crystal & theory & remark & relative stability of substitutional Hf (energy above the lowest-energy Hf state there) [eV] & relative energy of the substitutional Hf–vacancy pair on Cu sites, referenced to the most stable Hf state there [eV] \\
\hline
diffusion of Hf through the fcc Cu lattice & RPBE & the same calculation in r2SCAN missed its lab check & 0.00 & 0.87 \\